DFT results

Task: estimate the RPBE result for P-for-Si substitutional defect at the coincidence heterointerface between C54 TiSi2(001) and Ta-terminated WC-type TaN(0001) (one solute in every 1.38 nm², 7:19 surface cells coincident, 4.2° twist, TaN lattice strained by -1.2% and -1.8%, axes ordered from a (shortest) to c (longest)) (remark: not checked against measurements; an idealized interface, with no sites tried inside the TaN).
Answer: minimum segregation energy over all sites, relative to a substitutional site in bulk TiSi2 (negative if bound) -0.66 eV